First-principles data

With GGA-PBEsol, we obtain for GeSiCSn (space group R3m) a lattice parameter a of 3.725 Å, a lattice parameter c of 18.36 Å, a calculated density of 5.226 g/cm3, a mean nearest-neighbour (NN) spacing of 2.094 Å and a minimum nearest-neighbour distance of 1.890 Å.
With PW91, we obtain for a slab cut parallel to the (110) plane of La-Cu-In compound LaCu<sub>2</sub>In (about 7 Å thick, with Au for the outermost In) an average DOS within approximately ±0.2 eV of the Fermi level of 0.631 states/eV per atom.